First-principles data

NaMo2OF5 (C2) / r²SCAN / density 4.27 g/cm³ / cohesive energy 4.60 eV/atom
Y3Mg2Ga3 (P63/mcm) / GGA-PBE / density 4.55 g/cm³ / energy above competing phases 134 meV/atom / cohesive energy 3.35 eV/atom / states at Fermi level 0.99 per eV per atom
perovskite-type RbNbO3 (#38) / GGA-PBE / density 5.18 g/cm³ / energy above competing phases 63 meV/atom / cohesive energy 5.87 eV/atom
actinium platinum silicide (AcPtSi) (#109) / r²SCAN / density 10.47 g/cm³ / energy above competing phases -60 meV/atom / cohesive energy 5.80 eV/atom / states at Fermi level 0.61 per eV per atom
Sc-Ni-Ga compound ScNiGa2 (#63) / GGA-PBE / density 6.42 g/cm³ / energy above competing phases -46 meV/atom / cohesive energy 4.18 eV/atom / states at Fermi level 0.41 per eV per atom
lithium iridium niobium oxide (LiIrNbO6) (#102) / r²SCAN / density 6.47 g/cm³ / cohesive energy 5.36 eV/atom
hafnium rhenium boride (Hf2ReB6) (#191) / r²SCAN / density 11.93 g/cm³ / energy above competing phases 216 meV/atom / cohesive energy 7.03 eV/atom / states at Fermi level 0.29 per eV per atom
hafnium hydride (HfH3) (#223) / r²SCAN / density 11.01 g/cm³ / energy above competing phases 90 meV/atom / cohesive energy 3.65 eV/atom / states at Fermi level 0.18 per eV per atom
La5P2S3 (#139) / r²SCAN / density 5.35 g/cm³ / energy above competing phases 9 meV/atom / cohesive energy 5.76 eV/atom / states at Fermi level 0.39 per eV per atom
CaNi2Pt3 (P6/mmm) / r²SCAN / density 12.54 g/cm³ / energy above competing phases 63 meV/atom / cohesive energy 5.24 eV/atom / states at Fermi level 0.58 per eV per atom
TaTe2 (Cm) / r2SCAN+rVV10 / density 8.81 g/cm³ / energy above competing phases 24 meV/atom / states at Fermi level 0.49 per eV per atom [experimental value: TaTe2 (C2/m): density = 9.4 g/cm³]
FeCl2F (#9) / r2SCAN+U+rVV10 / density 3.31 g/cm³ / energy above competing phases 128 meV/atom
ordered U3Ni3Sb2.5As1.5 (#146) / r2SCAN+rVV10 / density 11.05 g/cm³ / energy above competing phases 16 meV/atom / cohesive energy 5.12 eV/atom
LuCmO3 (#8) / r²SCAN / density 11.05 g/cm³ / energy above competing phases 25 meV/atom / cohesive energy 6.98 eV/atom
calcium praseodymium manganese oxide (CaPrMn2O6) (#11) / r²SCAN / density 5.79 g/cm³ / energy above competing phases -9 meV/atom / states at Fermi level 0.14 per eV per atom
lithium nickel manganese oxide (Li3Ni4MnO8) (#1) / r²SCAN / density 5.27 g/cm³ / energy above competing phases 11 meV/atom / cohesive energy 4.74 eV/atom
nickel oxide (Ni9O10) (#12) / r2SCAN+U / density 6.39 g/cm³ / energy above competing phases 52 meV/atom / states at Fermi level 0.23 per eV per atom
ThOF2 (P63/mmc) / r²SCAN / density 9.14 g/cm³ / cohesive energy 6.98 eV/atom [experimental value: ThOF2 (phase not stated): density = 9.1 g/cm³]
CeScS2 (Fd-3m) / GGA-PBE / density 5.08 g/cm³ / energy above competing phases 17 meV/atom / cohesive energy 5.61 eV/atom / states at Fermi level 1.66 per eV per atom
BiHgS2Cl (#12) / vdW-DF3-opt2 / density 6.36 g/cm³
MgCN2 (#166) / r²SCAN / density 2.47 g/cm³ / energy above competing phases -317 meV/atom / cohesive energy 5.48 eV/atom
yttrium osmium boride (Y3Os8B6) (#69) / r²SCAN / density 13.35 g/cm³ / energy above competing phases 60 meV/atom / cohesive energy 7.15 eV/atom / states at Fermi level 0.63 per eV per atom
Li2VSiO5 (#129) / r²SCAN / density 3.21 g/cm³ / energy above competing phases -7 meV/atom / cohesive energy 5.69 eV/atom
SrFe5NbO11 (P63mc) / r2SCAN+U / density 5.17 g/cm³ / energy above competing phases 40 meV/atom
Be(HF2)F (#19) / GGA-PBE / density 1.62 g/cm³ / cohesive energy 4.47 eV/atom
Ca-Co-Ni compound Ca3CoNi8 (#166) / r²SCAN / density 6.28 g/cm³ / energy above competing phases 45 meV/atom / cohesive energy 4.08 eV/atom / states at Fermi level 0.63 per eV per atom
LiGdSiS4 (#23) / r²SCAN / density 3.67 g/cm³ / energy above competing phases 65 meV/atom / cohesive energy 4.63 eV/atom
CsRb2Tl3Bi2 (Cmcm) / GGA-PBE / density 5.79 g/cm³ / energy above competing phases -22 meV/atom / cohesive energy 1.93 eV/atom
Ba3GeSi2O9 (#38) / r²SCAN / density 4.39 g/cm³ / cohesive energy 5.91 eV/atom
α-W2C (P-3m1) / r2SCAN+rVV10 / density 16.93 g/cm³ / energy above competing phases 189 meV/atom / cohesive energy 8.12 eV/atom / states at Fermi level 0.45 per eV per atom [experimental value: density = 17.2 g/cm³ (Mo2C type, pycnometer); W2C (hexagonal): cohesive energy = 8.44 eV per atom (atomization energy from thermochemical data at 298 K)]
lithium rhenium nitride (LiReN2) (#194) / r²SCAN / density 10.04 g/cm³ / energy above competing phases -237 meV/atom / cohesive energy 5.34 eV/atom
MgFe2F7 (P1) / r2SCAN+U / density 3.81 g/cm³